Computed values

According to optB88-vdW//rev-vdW-DF2, Si$_2$Cl$_6$* → SiCl$_2$SiCl$_3$* + Cl* on Co/Si-terminated CoSi(100) (remark: not checked against measurements; an adsorbate has partly split) has a surface reaction energy ΔE, each adsorbate in its own cell of -0.71 eV.
At the rev-vdW-DF2 level, cyclo[CH(CH$_2$CH$_3$)CH$_2$CH$_2$CH$_2$CH$_2$]* → cyclo[C(CH$_2$CH$_3$)CH$_2$CH$_2$CH$_2$CH$_2$]* + H* on Ru(0001) (remark: not checked against measurements) shows a surface reaction energy ΔE, each adsorbate in its own cell of 0.06 eV.
According to optB88-vdW//rev-vdW-DF2, the surface reaction CH$_3$C(CH)O* + O* ⟶ CH$_3$C(C)O* + OH* on the Ni(111) slab (remark: not checked against measurements) has a surface reaction energy ΔE, each adsorbate in its own cell of 0.21 eV.
At the ωB97M-V//r2SCAN+rVV10 level, the reaction CH3O3S* + H2 → MeSO3H + H* at a full inhibitor layer of methanesulfonic acid (bound by MeSO3H + OH* → CH3SO3* + H2O; 3.6 per nm²) on OH-terminated amorphous Al$_2$O$_3$ (7.2 OH nm⁻²) (1.11 nm² supercell) (remark: r2SCAN+rVV10 missed its lab check on layers' densities and losses; one patch of a glass that a learned potential made; the reference surface relaxed to a lower form; the slab has a lower form) shows a reaction energy with the products still adsorbed, referenced to the separated reactants of 1.49 eV, an energy of the separated products relative to the separated reactants of 2.76 eV and an energy required to desorb the gaseous product of 1.27 eV.
According to optB88-vdW//rev-vdW-DF2, TiH(CH$_3$)Cl$_2$_ad → Ti(CH$_3$)Cl$_2$_ad + H_ad on Al-terminated γ-TiAl (110) (remark: this method puts whole depositions too far uphill) has a surface reaction energy ΔE, each adsorbate in its own cell of 0.04 eV.
At the rev-vdW-DF2 level, CH$_3$NC(CH$_3$)NCH$_2$ loss from surface-bound Ni(CH$_3$NC(CH$_3$)NCH$_2$), with both fragments remaining adsorbed, on Ni/Si-terminated NiSi(111) (remark: this method puts whole depositions too far uphill) shows a surface reaction energy ΔE, each adsorbate in its own cell of 0.20 eV.
At the optB88-vdW//rev-vdW-DF2 level, CH$_2$NC* → CH$_2$* + CN* on Ru/Si-terminated RuSi(110) with the CsCl structure (remark: not checked against measurements) shows a surface reaction energy ΔE, each adsorbate in its own cell of 0.32 eV.
According to optB88-vdW//rev-vdW-DF2, the Langmuir–Hinshelwood step CuI(ad) + Al(CH$_3$CH(CH$_2$)CH$_3$)2(ad) → Cu(ad) + Al(CH$_3$CH(CH$_2$)CH$_3$)2I(ad) on Al-terminated θ-CuAl$_2$(001) (remark: this method puts whole depositions too far uphill; the surface itself rearranges) has a surface reaction energy ΔE, each adsorbate in its own cell of 0.03 eV.
At the r2SCAN+rVV10 level, the reaction Si-H + HBr → Si-Br + H2 of one molecule with one Si-H bond in hydrogenated silicon nitride glass (SiN:H, H atomic fraction 20%) represented by Si$_{44}$N$_{62}$H$_{26}$ (for a single 1.48 Å bond chosen for its low-energy transition state, bond lengths at the attacked atom Si–H 1.48 Å and Si–N 1.72, 1.73 and 1.75 Å, departing H bound to 1 Si) (remark: this method missed its lab check on reaction energies; the glass is a bond-switching model) shows a reaction energy ΔE (from the isolated molecule and bare glass, byproduct released as gas, negative if favorable) of -0.83 eV.
At the rev-vdW-DF2 level, the reaction SiHN(CH3)2* → SiN(CH3)2* + H* on Si-terminated ZrSi2(021) (axes c < a < b) (remark: not checked against measurements) shows a surface reaction energy ΔE, each adsorbate in its own cell of -0.66 eV.
According to r2SCAN+rVV10, the reaction Si2Cl6 → Si(SiCl3)Cl2* + Cl* at a full inhibitor layer of (dimethylamino)trimethylsilane (bound by SiMe3(NMe2) → SiC5H14N* + ½ H2; 2.0 per nm²), less one molecule per cell, on clean (110) facet of W (1.48 nm² supercell) (remark: not checked against measurements; other bonds change too) has a reaction energy with the products still adsorbed, referenced to the separated reactants of -6.40 eV.
According to r2SCAN+rVV10//rev-vdW-DF2, the loss of one H atom from adsorbed CF$_3$CHO to the Ir(111) surface, leaving CF$_3$CO* and H* (remark: not checked against measurements) has a surface reaction energy ΔE, each adsorbate in its own cell of -0.58 eV.
According to rev-vdW-DF2//r2SCAN+rVV10, the reaction O-MoCl4* + AlEt3 → O-MoEtCl3* + AlEt2Cl (ligand swap with a co-reactant; following O-H* + MoCl5 → O-MoCl4* + HCl; the grafted Mo is bonded to one O of the surface) on hydroxylated (101) surface of α-cristobalite SiO$_2$, 4.9 OH nm⁻², all single silanols (1.63 nm² surface cell) (remark: not checked against measurements) has an overall reaction energy, from separated reactants to separated products of -0.87 eV, an energy of the separated products relative to the separated reactants, at the best site found of -0.94 eV, a product-complex energy relative to the separated reactants (products adsorbed, not yet desorbed) of -2.03 eV and an energy of desorption of the gaseous product of 1.16 eV.
At the r2SCAN+rVV10//rev-vdW-DF2 level, the Mo(CO)$_2$* fragmentation step giving Mo(CO)* + CO* on an Mo(110) slab (remark: this method puts whole depositions too far uphill) shows a surface reaction energy ΔE, each adsorbate in its own cell of 0.55 eV.
At the r2SCAN+rVV10//rev-vdW-DF2 level, loss of one B atom from adsorbed BBB to the surface, forming B2* and B*, on Si-terminated CoSi$_2$(111) (remark: not checked against measurements; a pose that displaces a surface atom is lower) shows a surface reaction energy ΔE, each adsorbate in its own cell of -0.51 eV.
According to optB88-vdW//rev-vdW-DF2, the reaction MoO2Cl2* + Si* → MoO2Cl* + SiCl* on Si-terminated tetragonal MoSi2(112) precovered with 12.1 O per nm² (surface cell area 1.24 nm²) (remark: this method puts whole depositions too far uphill; the surface itself rearranges; an adsorbed state may be short-lived; it may split as it lands; the layer rearranges into a higher form than its reference, and a lower one may exist; the layer rearranges into a lower form than its reference; the layer has a lower arrangement that the search missed; may include a further rebuilding of the surface) has a surface reaction energy ΔE, each adsorbate in its own cell of 0.20 eV.
According to RPBE//rev-vdW-DF2, the Cl ligand transfer (C5H5)TiCl3(a) + AlI$_2$(a) → (C5H5)TiCl2(a) + AlClI$_2$(a) on the (110) face of Al$_3$Ti terminated by aluminum (remark: this method puts whole depositions too far uphill) has a surface reaction energy ΔE, each adsorbate in its own cell of -0.45 eV.
According to r2SCAN+rVV10//rev-vdW-DF2, the reaction cod* → cyclo[CH2CH2CHCHCH2CHCHCH]* + H* on Cu(111) (cod: 1,5-cyclooctadiene) (remark: not checked against measurements) has a surface reaction energy ΔE, each adsorbate in its own cell of 0.20 eV.
According to r2SCAN+rVV10, the reaction N-H* + Ru(PhEt)(Et-chd) → N-Ru(Et-chd)(PhEt·H)* (Ru(PhEt)(Et-chd) = (1-ethyl-1,4-cyclohexadiene)(ethylbenzene)ruthenium) at a full inhibitor layer of acetylacetone (enol) (bound by Hacac + NH2* → C5H7O2* + NH3; 3.4 per nm²), less one molecule per cell, on amorphous Si3N4 with 4.3 NH2 and 4.3 NH per nm² (1.16 nm² cell) (remark: not checked against measurements; its edge-sharing tetrahedra may be unusually reactive; one patch of a glass that a learned potential made; the slab has a lower form) has a reaction energy with the products still adsorbed, referenced to the separated reactants of 1.92 eV.
According to optB88-vdW//rev-vdW-DF2, the reaction Al(N(CH3)2)(MeCp)* → Al(N(CH3)2)* + (MeCp)* on Al/Sc-terminated Al3Sc(111) (remark: this method puts whole depositions too far uphill) has a surface reaction energy ΔE, each adsorbate in its own cell of -0.20 eV.
At the HSE06-D3(BJ)//r2SCAN+rVV10 with a ωB97M-V cluster correction level, the etch step (*Si)SiBr3 → *SiBr + SiBr2(g) (SiBr2 leaving; once the site has reacted with 2 HBr) on hydrogen-passivated Si(100)-2×1 surface with one hydrogen atom on each dimer atom (1.18 nm² surface cell) (remark: r2SCAN+rVV10 missed its lab check on desorption; may include the relief of strain in an etched pit) shows a reaction energy (products separated) of 1.68 eV and a desorption energy E$_{des}$ of the volatile product of 0.55 eV.
According to RPBE//rev-vdW-DF2, the reaction NH3* + F* → NH2* + HF* on Al/Rh-terminated RhAl(110) (remark: not checked against measurements) has a surface reaction energy ΔE, each adsorbate in its own cell of 0.95 eV.
According to optB88-vdW//rev-vdW-DF2, the reaction CH3CCHCCH* → CH3CCH* + CHC* on Si-terminated NiSi2(111) (remark: not checked against measurements) has a surface reaction energy ΔE, each adsorbate in its own cell of 1.31 eV.
At the r2SCAN+rVV10//rev-vdW-DF2 level, the reaction CCHC(O)CHCC* → CCHC(O)CHC* + C* on Rh(211) (remark: not checked against measurements; the slab's lower magnetic state isn't used) shows a surface reaction energy ΔE, each adsorbate in its own cell of -0.64 eV.
According to rev-vdW-DF2, the reaction SiCl2I* → SiClI* + Cl* on Si-terminated TiSi(210) (axes b < c < a) (remark: not checked against measurements) has a surface reaction energy ΔE, each adsorbate in its own cell of -0.18 eV.
According to r2SCAN+rVV10//rev-vdW-DF2, the reaction Co(iPr-dad)* → Co* + iPr-dad* on Al/Co-terminated CoAl(110) (iPr-dad: 1,4-diisopropyl-1,4-diazabutadiene) (remark: this method puts whole depositions too far uphill; the energy of spin polarization is rev-vdW-DF2's; the program warned about an electronic state; the slab's lower magnetic state isn't used) has a surface reaction energy ΔE, each adsorbate in its own cell of -0.17 eV.
At the optB88-vdW//r2SCAN+rVV10 level, the reaction Ru(EtCp)* + H2 → RuH* + EtCpH on non-crystalline HfO$_2$ with 6.7 OH groups per square nanometre and Ru(EtCp) grafted onto O by reaction of 1,1′-diethylruthenocene with a surface O-H group (EtCpH eliminated) (1.19 nm² supercell) (remark: not checked against measurements; one patch of a glass that a learned potential made; other bonds change too) shows an energy of the separated products relative to the separated reactants of 2.52 eV.
At the r2SCAN+rVV10 level, the reaction pyridine → C5H4N* + H* (by C-H scission) on OH-terminated a-MoO$_3$ (4.1 OH/nm²) as a model for molybdenum native oxide (1.46 nm² supercell) (remark: not checked against measurements; one patch of a glass that a learned potential made) shows a reaction energy with the products still adsorbed, referenced to the separated reactants of -1.05 eV.
At the r2SCAN+rVV10//rev-vdW-DF2 level, the reaction Ti(CH3CH(CH3)O)3(CH3C(CH3)O)* → Ti(CH3CH(CH3)O)3* + CH3C(CH3)O* on Si-terminated C49-TiSi2(021) (axes a < c < b) (remark: this method puts whole depositions too far uphill; the surface itself rearranges) shows a surface reaction energy ΔE, each adsorbate in its own cell of 0.17 eV.
At the r2SCAN+rVV10//rev-vdW-DF2 level, TiCl$_2$* → TiCl* + Cl* on N/Ti-terminated TiN(100) (remark: this method puts whole depositions too far uphill) shows a surface reaction energy ΔE, each adsorbate in its own cell of 1.35 eV.
According to rev-vdW-DF2//r2SCAN+rVV10, the reaction SiH2(g) → SiH2* (addition to dangling bonds; the Si atom bridges the two sites) at the two atoms of one dimer (bare Ge and bare Ge) on clean Si(001)-2x1 (2.36 nm² surface cell) (remark: not checked against measurements; a structure isn't fully relaxed) has a reaction energy ΔE, separated reactants → product of -2.79 eV.
According to ωB97M-V//r2SCAN+rVV10, the etch step *Ni + *OH + HCl(g) → *Ni-Cl + H2O(g) (HCl turning OH into H2O; once the site has reacted with 1 HCl) on clean NiO(100) (1.38 nm² surface cell) (remark: not checked against measurements; no Hubbard U; other bonds change too) has an E$_{rxn}$ at the best site found, isolated reactants to isolated products of 0.12 eV.